Computed values

1. cubic UPt₄Sn [F4̄3m]: r²SCAN net magnetic moment 0.39 μB/atom
2. monoclinic ZrTi₂NiSi₄ [Pm]: PBEsol volume 15.1 Å³/atom
3. orthorhombic CoAgPtNiAl₄ [Pmmm], (1,1) superlattice: rVV10 formation energy -0.52 eV/atom
4. trigonal HfVSe₄ [P3̄m1], (2,2) superlattice: rev-vdW-DF2 net magnetic moment 0.18 μB/atom
5. orthorhombic Co₃Ru₃Al₅Ge [Cmm2], (1,1) superlattice: PBEsol formation energy -0.57 eV/atom
6. monoclinic NbMoAs₄ [P2/m], (1,1) superlattice: rVV10 density of states within about 0.4 eV of the Fermi level 0.373 states/eV per atom
7. hexagonal ordered CuAl₀.₅Ga₀.₅O₂ [P6̄m2], (2,2) superlattice: r²SCAN formation energy -1.89 eV/atom
8. tetragonal Ca₂SnPbAsP [P4mm], (1,1) superlattice: LDA (remark: doubtful: it includes the strain energy of another functional's geometry) formation energy -0.73 eV/atom
9. trigonal ordered NaCuBr₀.₅Cl₀.₅I [P3m1], (2,2) superlattice: PBEsol formation energy -0.93 eV/atom
10. monoclinic SrAgBiSe₃ [P2₁/m]: HSE06 lattice constant a 8.647 Å, lattice constant b 4.225 Å, lattice constant c 9.290 Å, density 6.446 g/cm³, mean distance to the nearest neighbour 2.842 Å, β of the conventional cell 103.2 °
11. AlB2-type CaSi₂: r²SCAN density of states within about 0.4 eV of the Fermi level 0.464 states/eV per atom, elastic constant C11 87.84 GPa, elastic constant C12 102.7 GPa, elastic constant C13 31.62 GPa, elastic constant C33 89.61 GPa, elastic constant C44 42.90 GPa
12. PbAt₂, sheet, bilayer, 0° twist, At over deeper-lying At: r²SCAN+rVV10 lattice constant a 4.609 Å, mean distance to the nearest neighbour 3.313 Å, height between the outermost atoms 11.21 Å, spacing of the two layers' centres 7.261 Å
13. monoclinic LaGaTeSe [Pm], (2,2) superlattice: MACE-MPA-0 (machine-learned potential) formation energy -1.23 eV/atom
14. Ni4BC [P-6m2], 1 + 1 superlattice: HSEsol density of states within about 0.4 eV of the Fermi level 0.328 states/eV per atom
15. CrSCl, sheet, 180°-twisted bilayer, Cl-on-Cr stacking: LDA largest spin moment on one atom 2.752 μB
16. monoclinic Mg₂RuIrZn₂ [Cm], (2,2) superlattice: r²SCAN net magnetic moment 0.12 μB/atom
17. hexagonal KBaSb [P6₃/mmc]: HSE06 volume 39.1 Å³/atom
18. monoclinic ordered CsAuTe₀.₅Se₀.₅ [C2/m], (2,2) superlattice: PBEsol mean electron effective mass 0.35 m_e
19. FeCoSi [Pnma]: r²SCAN (remark: doubtful: it relaxed to a cell whose proportions differ from the given one's by over 8%) net magnetic moment 1.00 μB/atom
20. trigonal Pd₂Ga₃ [P3̄m1]: r²SCAN density of states within about 0.4 eV of the Fermi level 0.256 states/eV per atom
21. YCo2Si [Cmcm]: HSE06 density of states within about 0.4 eV of the Fermi level 0.361 states/eV per atom
22. monoclinic WPt₂Pd₂ [C2/m]: MACE-MPA-0 (machine-learned potential) shear modulus (Hill average) 99.36 GPa, Young's modulus (Hill average) 264.3 GPa, Poisson's ratio (Hill average) 0.330, longitudinal speed of sound in a polycrystal 4.795 km/s, transverse speed of sound in a polycrystal 2.416 km/s, elastic Debye temperature 324.5 K
23. hexagonal NbMo₂Co₃ [P6̄m2]: SOGGA11 (remark: doubtful: it includes the strain energy of another functional's geometry) formation energy 0.15 eV/atom
24. orthorhombic CaCe₃Se₂S₂ [Cmmm], (1,1) superlattice: r²SCAN (remark: doubtful: it includes the strain energy of another functional's geometry) formation energy -2.13 eV/atom